DFT results

- LiTaO3 (lithium tantalate) (P4/mbm): DFT-LDA relative energy E_rel (reference: R3c structure) 97.59 meV atom⁻¹